compound	case	method	remark	average bond length for the stretching mode [Å]
hydroxylated α-cristobalite SiO<sub>2</sub>(101) (single silanols, 4.9 OH/nm²)	band of the Si-O stretch of OH bonded to Si (3 modes per cell) at the reacting site after the step O-HfCl3* + N2H4 → O-HfCl2(NHNH2)* + HCl (earlier: HfCl4 binds at O-H and loses Cl as HCl), cell area 1.6 nm²	PBEsol	another conformer than in r2SCAN+rVV10; the product may have lower forms	1.626